Simulation summary

PET-OMat-S (machine-learned potential) run on KLaO2 (R-3m), on the lattice of KGdO2 (remark: without LO-TO splitting) finished: highest zone-center phonon frequency = 451 cm⁻¹